Calculated properties

[r2SCAN+rVV10] Cs2HgBr2F2 (space group #139): effective mass of electrons = 0.51 m_0
[DFT-r2SCAN] Sc3CrS6 (space group R-3): TC = 18 K, magnetic ordering temperature in the mean-field approximation = 28 K, Curie-Weiss temperature θCW = 28 K, magnon bandwidth = 10 meV, spin-wave stiffness = 21 meV Å², A_exch = 0.12 pJ/m